First-principles data

SrBiO3 in R-3c by DFT-r2SCAN -> spectral position of the reflectivity minimum 720 nm, minimum reflectance of the dip 1 %
Ti5NbFe4 in P4/mmm by DFT-r2SCAN -> unscreened Drude plasma energy 3.15 eV, smallest principal value of unscreened ħω_p 2.27 eV, ħω of the lowest plasmon 10.22 eV, solar absorptance of an opaque sample 42 %, T_vis of a 10 nm film 13 %, hyperbolic bandwidth 0.00 eV
RaSr2OsO6(O2) in P2/m by DFT-r2SCAN -> average atomic basin volume of radium from Bader analysis 25.8 Å³, average atomic basin volume of strontium from Bader analysis 15.7 Å³, average atomic basin volume of osmium from Bader analysis 8.8 Å³, average atomic basin volume of oxygen from Bader analysis 13.0 Å³
Y4Rh3Cu in P4/mmm by DFT-r2SCAN -> L* value 72, redness (a*) 6, b* 6, CIE 1976 a,b chroma 9
Nb4ZnC2As in P-6m2 by DFT-r2SCAN -> closest Nb–C contact distance 2.18 Å, closest Nb–As contact distance 2.64 Å, closest Nb–Zn contact distance 2.84 Å
Ag2Se2O7 in C2/m by DFT-HSE06 -> calculated bandgap 2.0 eV
Sr2BiPuO6 in C2/m by DFT-r2SCAN -> energy offset ΔE to the next same-spin valence band 0.03 eV
K2EuBe2F8 in R-3m by DFT-r2SCAN -> energy offset ΔE to the next same-spin valence band 0.00 eV
Sc5Co2Pd in I4/mcm by DFT-r2SCAN -> formation energy -0.3 eV per atom
Zr3AuAl3Si2 in P-62m by DFT-r2SCAN -> Zr 4d orbital occupancy per atom 3.3, occupied Zr 4d band center relative to the Fermi level -2.34 eV, Au 5d orbital occupancy per atom 9.5, occupied Au 5d band center relative to the Fermi level -6.57 eV, Al 3p orbital occupancy per atom 2.3, occupied Al 3p band center relative to the Fermi level -4.04 eV
Rb2CdP2O7 in P21/c by r2SCAN shifted to the HSE06 gap -> optical absorption edge at 1 μm⁻¹ (direct transitions only) 6.00 eV, calculated absorption edge offset above Eg 0.62 eV, optical absorption edge at 10 μm⁻¹ (direct transitions only) 7.09 eV, direct absorption coefficient at 589 nm 0.00 per μm, ideal solar cell efficiency for a 0.5 μm thick absorber with direct absorption only 0.0 %
Sr2Ca6Pd in Fm-3m by DFT-r2SCAN -> mean Bader charge on strontium atoms 0.76 e, mean Bader charge on calcium atoms 0.30 e, mean Bader charge on palladium atoms -3.31 e
CrSnSbO6 in P4_2nm by DFT-HSE06 -> calculated bandgap 3.6 eV
Fe2Sn in Pnma by DFT-r2SCAN -> Fe 3d orbital occupancy per atom 6.8, occupied Fe 3d band center relative to the Fermi level -2.84 eV, Sn 5s orbital occupancy per atom 1.5, occupied Sn 5s band center relative to the Fermi level -8.35 eV, Sn 5p orbital occupancy per atom 3.1, occupied Sn 5p band center relative to the Fermi level -4.16 eV
C10H6Br2Cl2CuF2N2 in P2_1/c by r2SCAN+rVV10 -> average atomic basin volume of copper from Bader analysis 11.9 Å³, average atomic basin volume of carbon from Bader analysis 9.8 Å³, average atomic basin volume of nitrogen from Bader analysis 11.8 Å³, average atomic basin volume of hydrogen from Bader analysis 5.8 Å³, average atomic basin volume of bromine from Bader analysis 33.0 Å³, average atomic basin volume of chlorine from Bader analysis 32.3 Å³
MnAg4Au5 in P4/mmm by DFT-r2SCAN -> net magnetization 0.0 Bohr magnetons per atom